First-principles data

Q: What does MS-B86bl give for CoHfSi (Pnma, orthorhombic) (-1.2% biaxial strain in the (001) plane)?
A: The computed VBM–CBM gap is 0.00 eV.

Q: What does DSH give for YMgNO (Pca2₁, orthorhombic)?
A: The computed VBM–CBM gap is 2.29 eV.

Task: estimate the revPBE0 result for ordered LiAl₀.₅Ga₀.₅SeTe (P1, triclinic).
Answer: computed VBM–CBM gap 2.21 eV

Task: estimate the rVV10 result for C₂H₆Hg (P2₁/c, monoclinic) (+3.38% shear strain between [001] and [010]).
Answer: computed VBM–CBM gap 3.72 eV